Simulation summary

At the revPBE level, ZrHfCN (Cm) shows an average DOS within approximately ±0.2 eV of the Fermi level of 0.242 states/eV per atom. According to DFT-PBEsol, ordered In0.5Ga1.5O3 (Cm) (at 1.5 GPa) has a largest Ga–ligand distance in the first coordination shell of 2.077 Å and a volumetric strain of -6.477 %. According to DFT-PBEsol, BaTi2Sb2S (P4/mmm) (+1.6% uniaxial strain along [001]) has a magnetization M of 0.26 μB per atom. At the PW91 level, MnCo3PbGa3 (R3) (-2% isotropic strain within the (0001) plane) shows a theoretical band gap Eg of 0.00 eV. Measurements on Fe (Im-3m) find a longitudinal speed of sound of 5950 m/s (293 K) and a transverse speed of sound of 3.26 km/s. Measurements on Fe (α, Im-3m) find a Debye temperature of 470 K (bulk). According to MACE-MPA-0 (machine-learned potential), Fe (Fm-3m) has a longitudinal wave velocity of the polycrystalline aggregate of 4.273 km s⁻¹, a transverse elastic wave velocity in the polycrystal of 2.898 km s⁻¹ and an elastic Debye temperature θD of 432.5 K. At the WC level, Cd4S2TeSe (Amm2) (remark: doubtful: it includes the strain energy of another functional's geometry) shows a relative energy vs. the Pm ordering with 46% heteroatomic pairs of 13.78 meV atom⁻¹. At the DFT-PBE level, hcp Cd (+2% biaxial strain parallel to (0001), zero out-of-plane strain) shows an average DOS within approximately ±0.2 eV of the Fermi level of 0.317 states/eV per atom and a mean in-plane stress σ∥ (positive = tensile) of 2.079 GPa. According to PET-OMat-S (machine-learned potential), ScBiFe2O6 (P4/mmm) has a lowest zone-centre optic mode frequency (negative when imaginary) of -321.1 cm^-1.